Calculated properties

crystal	case	method	remark	result
reduced-density amorphous InGaZnO4 (ρ = 4.75 g cm⁻³)	O atom (bonded to 2 Ga and 1 Zn; 2.40 Å from the defect) at interstitial H (charge +1; as a hydroxyl; nearest metals Ga at 2.5 Å, In at 2.8 Å, In at 2.9 Å, In at 3.0 Å and In at 3.0 Å)	r2SCAN	such values missed their lab check; a learned potential made the glass; includes a lasting rearrangement of the glass	¹⁷O NMR quadrupolar coupling parameter C_Q 5.30 MHz; EFG asymmetry parameter η 0.54
amorphous SiO2 slab bearing 4.1 OH per square nanometer of surface	band of the bend of OH bonded to Si (one mode per cell) at the reacting site after the step O-H* + SiMe3Cl → O-SiMe2Cl* + CH4, simulation cell of 1.5 nm²	PBEsol	such values missed their lab check in r2SCAN+rVV10; one small patch, and a learned potential made the glass; the product may have lower forms	harmonic frequency ω 970 cm-1
amorphous HfO2 surface bearing 6.7 OH groups per nm²	reaction O-H* + HfCp(NMe2)3 → O-Hf(C5H5)(NMe2)2* + HNMe2 (HfCp(NMe2)3 = (cyclopentadienyl)tris(dimethylamido)hafnium) at a full inhibitor layer of butanethiol (bound by BuSH + OH* → C4H9S* + H2O; 3.3 per nm²), 10 Pa gas pressure, 1.19 nm² cell	transition-state theory on optB88-vdW//r2SCAN+rVV10	not checked against measurements; one patch of a glass that a learned potential made; with estimated vibrations	log10 of the rate constant from the adsorbed state in s⁻¹ at 250 °C -2.1
H-transfer step from adsorbed CH3C(CH3)OH to the Ru(0001) surface, CH3C(CH3)OH* → CH3C(CH2)OH* + H*	-	harmonic transition-state theory on RPBE//rev-vdW-DF2	-	log10(kf/s⁻¹) at 200 °C 8.4; log10(kf/s⁻¹) at 300 °C 9.2; log10(kf/s⁻¹) at 400 °C 9.8; log10(k_rev/s⁻¹) at 300 °C, per site at unit coverages 4.8